{"compound": "the coincidence interface of Al(111) with Al2-terminated α-Al2O3(0001)", "system": "matched at 3:1 surface cells, rotated by 30°, Al2O3 strained by 2.8% and 2.8%", "method": "DFT (r2SCAN)", "remark": "an idealized interface; the interface's composition is only metastable", "lowest formation energy of an interfacial Al vacancy (against bulk Al) [eV]": 0.70, "lowest formation energy of an interfacial Al interstitial (against bulk Al) [eV]": 2.37}